cubic Sc$_3$AlN$_4$ (P$\bar{4}$3m, cubic)
functional: r2SCAN
electron effective mass m*: 0.48 m0

zinc-blende BeS (F$\bar{4}$3m, cubic), uniaxial strain ∥ [001]: -1%
functional: PBEsol+D3(BJ)-ATM
electron effective mass m*: 0.36 m0

tetragonal SrSnBr$_4$ (P4/nmm, tetragonal)
functional: LDA
electron effective mass m*: 0.53 m0

monoclinic Ge$_3$SiO$_8$ (P2/m, monoclinic)
functional: PBEsol
electron effective mass m*: 0.28 m0

triclinic InAl$_2$Sb$_3$ (P1, triclinic), uniaxial strain ∥ [001]: +1.5%
functional: r2SCAN
remark: doubtful
electron effective mass m*: 0.17 m0

MgZnSe2 (Cm), -1.6% biaxial strain in the (100) plane
functional: r2SCAN
electron effective mass m*: 0.18 m0

hexagonal In$_2$GaAlO$_6$ (P$\bar{6}$m2, hexagonal), keeping the Sc$_2$GaAlO$_6$ lattice
functional: PBE
electron effective mass m*: 0.24 m0

InScO3 (C2/m)
functional: PBEsol
electron effective mass m*: 0.41 m0